Calculated properties

* w-aluminum nitride, Zn substituting for Al adjacent to C substituting for N, charge -1, spin 1/2, about C3v symmetry, nucleus: Al with 4 N at 1.86 to 1.90 Å, 4.89 Å from the atom with the most spin, mean of 3 alike: DFT-HSE06 (remark: the isotropic part lacks core polarization) ²⁷Al principal hyperfine constant A_ii (smallest in magnitude) 3.25 MHz, intermediate-magnitude principal value of the ²⁷Al hyperfine tensor 3.49 MHz, ²⁷Al principal hyperfine constant A_ii (largest in magnitude) 5.77 MHz
* theta-aluminum oxide [C2/m, no. 12], Si substituting for Al adjacent to N substituting for O, charge +1, spin 1/2, on the Al site with 4 O at a mean 1.77 Å and the O site with 3 Al at a mean 1.79 Å, about C1 symmetry, nucleus: Al with 5 O at 1.87 to 2.00 Å and 1 N at 1.97 Å, 1.97 Å from the atom with the most spin: DFT-HSE06 (remark: the isotropic part lacks core polarization) ²⁷Al principal hyperfine constant A_ii (smallest in magnitude) -21.3 MHz, intermediate-magnitude principal value of the ²⁷Al hyperfine tensor -23.2 MHz, ²⁷Al principal hyperfine constant A_ii (largest in magnitude) -23.4 MHz